Simulation summary

TaMoC<sub>2</sub> (P4/mmm), cell parameters taken from ZrTaC<sub>2</sub>; PBEsol; mean distance to the nearest neighbour: 2.263 Å; mean distance from the Mo site to its 6 nearest neighbours: 2.271 Å
RuPdNi<sub>2</sub>Ge<sub>4</sub> (Pm), -2.25% biaxial (001) strain at constant perpendicular cell length; PBEsol; mean distance to the nearest neighbour: 2.370 Å; shortest distance from Ni to its first shell of neighbours: 2.372 Å; longest distance from Ni to its first shell of neighbours: 2.569 Å
In3AlAs4 (Pmmm), on the lattice of In3AlSb4; PBEsol; mean distance to the nearest neighbour: 2.937 Å; mean distance from the As site to its 8 nearest neighbours: 3.063 Å
HgO (P3221), +1.5% uniaxial strain along [1-100], other dimensions held; PBE+D3(BJ) (remark: doubtful); mean distance to the nearest neighbour: 2.069 Å; shortest distance from O to its first shell of neighbours: 2.068 Å; longest distance from O to its first shell of neighbours: 2.069 Å
TiNbGe<sub>2</sub>Si<sub>2</sub> (C2), [100], [010] shear strain component = +1.5%; PBE; mean distance to the nearest neighbour: 2.597 Å; shortest distance from Nb to its first shell of neighbours: 2.623 Å; longest distance from Nb to its first shell of neighbours: 2.886 Å
Pd<sub>4</sub>Pt<sub>2</sub>Si<sub>3</sub> (Amm2), cell parameters taken from Pd<sub>4</sub>Ni<sub>2</sub>Si<sub>3</sub>; PBEsol; mean distance to the nearest neighbour: 2.367 Å; mean distance from the Pt site to its 4 nearest neighbours: 2.350 Å
Sb<sub>2</sub>SeTe<sub>2</sub>, nanosheet, under an in-plane biaxial strain of +2.4%; PBE; mean distance to the nearest neighbour: 3.032 Å; height between the outermost atoms: 6.926 Å; shortest distance from Se to its first shell of neighbours: 3.061 Å; longest distance from Se to its first shell of neighbours: 3.061 Å
Hf<sub>2</sub>NTe (Pmm2); PBE; mean distance to the nearest neighbour: 2.516 Å; lattice constant a: 3.267 Å; lattice constant b: 3.404 Å; lattice constant c: 6.494 Å; mean distance from the Te site to its 6 nearest neighbours: 2.901 Å
In<sub>3</sub>Ga<sub>2</sub>AlN<sub>6</sub> (Cm), [001], [010] shear strain component = +1.2%; PBE; mean distance to the nearest neighbour: 2.012 Å; shortest distance from Al to its first shell of neighbours: 1.920 Å; longest distance from Al to its first shell of neighbours: 1.990 Å
tin(II) selenide (Cmcm), cell parameters taken from PbSe; rev-vdW-DF2; mean distance to the nearest neighbour: 2.733 Å; mean distance from the Sn site to its 5 nearest neighbours: 3.025 Å
LiGaTaP<sub>3</sub> (Ama2), cell parameters taken from LiAlTaP<sub>3</sub>; PBEsol; mean distance to the nearest neighbour: 2.391 Å; mean distance from the Ga site to its 5 nearest neighbours: 2.453 Å
Ba<sub>2</sub>ZrTiO<sub>6</sub> (Pmm2), uniaxial strain ∥ [100]: +1.6%, transverse dimensions constant; PBEsol; mean distance to the nearest neighbour: 2.146 Å; shortest distance from O to its first shell of neighbours: 1.817 Å; longest distance from O to its first shell of neighbours: 2.121 Å
zirconium silicon sulfide (P4/nmm), +1% biaxial (001) strain at constant perpendicular cell length; LDA; mean distance to the nearest neighbour: 2.589 Å; shortest distance from S to its first shell of neighbours: 2.637 Å; longest distance from S to its first shell of neighbours: 2.788 Å
ZnMn<sub>2</sub>Se<sub>4</sub> (Fd-3m), uniaxial strain ∥ [001]: +1.5%, transverse dimensions constant; PBEsol; mean distance to the nearest neighbour: 2.466 Å; shortest distance from Mn to its first shell of neighbours: 2.530 Å; longest distance from Mn to its first shell of neighbours: 2.547 Å
CaCuO<sub>2</sub> (Cmme), cell parameters taken from CaAgO<sub>2</sub>; PBEsol; mean distance to the nearest neighbour: 2.110 Å; mean distance from the Cu site to its 4 nearest neighbours: 2.073 Å
ScInN<sub>2</sub> (R-3m), uniaxial strain ∥ [0001]: +1.5%, transverse dimensions constant; PBE; mean distance to the nearest neighbour: 2.296 Å; shortest distance from Sc to its first shell of neighbours: 2.275 Å; longest distance from Sc to its first shell of neighbours: 2.275 Å
copper indium selenide (I-42d), cell parameters taken from CuGaSe<sub>2</sub>; PBE; mean distance to the nearest neighbour: 2.401 Å; mean distance from the In site to its 4 nearest neighbours: 2.569 Å
SnSiGe<sub>2</sub> (R3m), -3% biaxial (0001) strain at constant perpendicular cell length; PBEsol; mean distance to the nearest neighbour: 2.438 Å; shortest distance from Si to its first shell of neighbours: 2.361 Å; longest distance from Si to its first shell of neighbours: 2.421 Å
HfZr<sub>3</sub>O<sub>8</sub> (Amm2), [001], [010] shear strain component = +5.4%; PBEsol; mean distance to the nearest neighbour: 2.066 Å; shortest distance from O to its first shell of neighbours: 2.052 Å; longest distance from O to its first shell of neighbours: 2.609 Å
antiperovskite Fe<sub>3</sub>RhN, +1% biaxial (001) strain at constant perpendicular cell length; PBE; mean distance to the nearest neighbour: 2.094 Å; shortest distance from Fe to its first shell of neighbours: 1.924 Å; longest distance from Fe to its first shell of neighbours: 1.943 Å
Ru<sub>3</sub>RhCo<sub>2</sub>Al<sub>6</sub> (Cm), -3.6% biaxial (001) strain at constant perpendicular cell length; PBEsol; mean distance to the nearest neighbour: 2.429 Å; shortest distance from Co to its first shell of neighbours: 2.431 Å; longest distance from Co to its first shell of neighbours: 2.499 Å
Ru3CoNi4 (P2/m), +1.12% shear strain between [001] and [010]; PBEsol; mean distance to the nearest neighbour: 2.510 Å; shortest distance from Ru to its first shell of neighbours: 2.510 Å; longest distance from Ru to its first shell of neighbours: 2.584 Å
Mn<sub>6</sub>IrPd (P-6m2), uniaxial strain ∥ [0001]: +1.6%, transverse dimensions constant; PBE; mean distance to the nearest neighbour: 2.432 Å; shortest distance from Ir to its first shell of neighbours: 2.602 Å; longest distance from Ir to its first shell of neighbours: 2.614 Å
InGaNSb (P3m1), +3% biaxial strain in the (0001) plane, other dimensions held; PBEsol; mean distance to the nearest neighbour: 2.214 Å; shortest distance from Ga to its first shell of neighbours: 1.943 Å; longest distance from Ga to its first shell of neighbours: 1.943 Å